Computed values

With r²SCAN + SOC + Boltzmann transport with a constant mean free path, we obtain for LiPdAl2 (Fm-3m) (r2SCAN structure) (remark: the same calculation in r2SCAN missed its lab check) an ordinary R$_{H}$ at 295 K (low-field limit, negative if electron-like) of 2.33 ×10⁻¹⁰ m³/C.
With r²SCAN + Boltzmann transport with a constant relaxation time, we obtain for Hf2Pd (Fd-3m) (r2SCAN structure) (remark: this method missed its lab check on Hall coefficients for a constant mean free path; it has a gap, or nearly one, in some functional, so may be no metal) an ordinary R$_{H}$ at 295 K (low-field limit, negative if electron-like) of 7.81 ×10⁻¹⁰ m³/C.
With r²SCAN + SOC + Boltzmann transport with a constant relaxation time, we obtain for YNiB4 (I4/mmm) (r2SCAN structure) (remark: the same calculation in r2SCAN missed its lab check on Hall coefficients for a constant mean free path; a component's sign depends on the scattering that is assumed) an ordinary low-field Hall coefficient R$_{H}$ for B ∥ a at 295 K (negative for electrons) of 2.52 ×10⁻¹⁰ m³/C, a normal Hall coefficient at 295 K in a weak magnetic field parallel to c (negative for n-type conduction) of -12.1 ×10⁻¹⁰ m³/C and an ordinary Hall effect (OHE) coefficient averaged over orientations at 295 K (weak field, negative for electrons) of -2.35 ×10⁻¹⁰ m³/C.
Calculations on intermetallic Li$_{8}$Pb$_{3}$ (R$\bar{3}$m, rhombohedral) (relaxed using the r2SCAN functional) with r²SCAN + SOC + Boltzmann transport with a constant relaxation time (remark: the same calculation in r2SCAN missed its lab check on Hall coefficients for a constant mean free path; so anisotropic that a polycrystal's value can lie far from the mean) yield an ordinary low-field Hall coefficient R$_{H}$ for B ∥ a at 295 K (negative for electrons) of -0.329 ×10⁻¹⁰ m³/C, a normal Hall coefficient at 295 K in a weak magnetic field parallel to c (negative for n-type conduction) of 3.37 ×10⁻¹⁰ m³/C and an ordinary Hall effect (OHE) coefficient averaged over orientations at 295 K (weak field, negative for electrons) of 0.903 ×10⁻¹⁰ m³/C.
Calculations on intermetallic La$_{4}$MgIr (F$\bar{4}$3m, cubic) (relaxed using the r2SCAN functional) with PBEsol + Boltzmann transport with a constant mean free path (remark: the same calculation in r2SCAN missed its lab check) yield an ordinary R$_{H}$ at 295 K (low-field limit, negative if electron-like) of -2.17 ×10⁻¹⁰ m³/C.
With PBEsol + Boltzmann transport with a constant mean free path, we obtain for intermetallic Rb$_{5}$Cd$_{2}$Tl$_{11}$ (Amm2, orthorhombic) (relaxed using the r2SCAN functional, a the shortest axis and b the longest) (remark: the same calculation in r2SCAN missed its lab check; may not be converged; so anisotropic that a polycrystal's value can lie far from the mean) an ordinary low-field Hall coefficient R$_{H}$ for B ∥ a at 295 K (negative for electrons) of 0.700 ×10⁻¹⁰ m³/C, an ordinary Hall effect (OHE) coefficient in a weak b-axis magnetic field at 295 K (negative for electrons) of 20.4 ×10⁻¹⁰ m³/C, a normal Hall coefficient at 295 K in a weak magnetic field parallel to c (negative for n-type conduction) of 38.3 ×10⁻¹⁰ m³/C and an ordinary Hall effect (OHE) coefficient averaged over orientations at 295 K (weak field, negative for electrons) of 19.8 ×10⁻¹⁰ m³/C.
With HSE06 + Boltzmann transport with a constant mean free path, we obtain for nickel zinc silicide (Ni$_{2}$Zn$_{3}$Si) (Fd$\bar{3}$m, cubic) (relaxed using the r2SCAN functional) (remark: the same calculation in r2SCAN missed its lab check) an ordinary R$_{H}$ at 295 K (low-field limit, negative if electron-like) of 1.91 ×10⁻¹⁰ m³/C.
Calculations on intermetallic Li$_{2}$AgIn (F$\bar{4}$3m, cubic) with PBEsol + Boltzmann transport with electron-phonon scattering (remark: the same calculation in r2SCAN missed its lab check on Hall coefficients for a constant mean free path) yield an ordinary R$_{H}$ at 295 K (low-field limit, negative if electron-like) of 1.41 ×10⁻¹⁰ m³/C and a 295 K carrier Hall mobility (phonon scattering only) of 19 cm2/V·s.